F2NiO2 (P-1, no. 2), +2.4% uniaxial strain along [010] by rVV10 → energy relative to the unstrained cell 1.444 meV/atom, uniaxial stress, positive in tension 1.701 GPa
caesium lead bromide (CsPbBr3) (I4/mcm, no. 140), +1.6% biaxial strain in the (110) plane, other dimensions held by r²SCAN → energy relative to the unstrained cell 3.410 meV/atom, mean in-plane stress, positive in tension 0.803 GPa
CuIn2AsSe2 (I-4m2), -3% biaxial strain in the (001) plane by r²SCAN → energy relative to the unstrained cell 10.71 meV/atom, mean in-plane stress, positive in tension -2.280 GPa
AlGa3Sb4 (Amm2, no. 38), -1.2% uniaxial strain along [001] by PET-OMAD-S (machine-learned potential) → energy relative to the unstrained cell 0.598 meV/atom, uniaxial stress, positive in tension -0.559 GPa
PdPtSe4 (P21/c, no. 14), +4.5% biaxial strain in the (001) plane by r²SCAN+rVV10 → energy relative to the unstrained cell 42.68 meV/atom, mean in-plane stress, positive in tension 6.214 GPa
Zn6SeSTe4 (I222), -2.4% biaxial strain in the (010) plane by PET-OMat-S+D3(BJ) (machine-learned potential) → energy relative to the unstrained cell 9.333 meV/atom, mean in-plane stress, positive in tension -2.797 GPa
NaPRb2 (P63/mmc, no. 194), -1.5% biaxial strain in the (0001) plane by GGA-PBEsol → energy relative to the unstrained cell 1.756 meV/atom, mean in-plane stress, positive in tension -0.533 GPa
AlAs2Ga3Sb2 (Pmm2, no. 25), +1.6% biaxial strain in the (100) plane, other dimensions held by GGA-PBEsol → energy relative to the unstrained cell 5.296 meV/atom, mean in-plane stress, positive in tension 1.973 GPa
TiO2(B) (C2/m), +1.5% uniaxial strain along [001], other dimensions held by rigid-ion Morse (force field) (remark: doubtful: it relaxed to a cell whose proportions differ from the given one's by over 8%) → energy relative to the unstrained cell 1.259 meV/atom, uniaxial stress, positive in tension 1.986 GPa
Al2SeTe3Zn (P1, no. 1), -2.25% uniaxial strain along [001], other dimensions held by GGA-PBEsol → energy relative to the unstrained cell 3.353 meV/atom, uniaxial stress, positive in tension -1.726 GPa
eta-AuSn4 (Ccce, no. 68), -0.8% biaxial strain in the (001) plane by MACE-MPA-0 (machine-learned potential) → energy relative to the unstrained cell 0.723 meV/atom, mean in-plane stress, positive in tension -0.564 GPa
AsNbP (C2/m, no. 12), +1.2% shear strain between [001] and [010] by HSE → energy relative to the unstrained cell 0.888 meV/atom, shear stress 1.416 GPa